With AM05, we obtain for FeCoSi in P-62m an average DOS within approximately ±0.4 eV of the Fermi level of 0.949 states/eV per atom, a near-E$_F$ spin polarization of -54.52 % and a maximum site-projected spin moment of 2.279 μ_B.
With GGA-PBEsol, we obtain for orthorhombic MgZn$_6$Ga$_2$ intermetallic in Immm, orthorhombic (remark: without LO-TO splitting) a highest Γ-point phonon frequency of 232 cm-1.
With HISS, we obtain for a two-dimensional (2D) nanosheet of monoclinic Sb$_6$S$_2$Se$_2$Te$_5$ in C2/m, monoclinic (number of layers: 1) (remark: doubtful: this k-mesh is coarse for a metal) an electron affinity (EA) of 4.34 eV.
Calculations on the neutral V$_{Ta}$ defect (11-fold site) in hexagonal Ta$_6$Ga$_5$ intermetallic in P6$_3$/mmc, hexagonal (supercell size: 44 atoms) with r²SCAN+D3(BJ) yield an average DOS within approximately ±0.4 eV of the Fermi level of 0.428 states/eV per atom.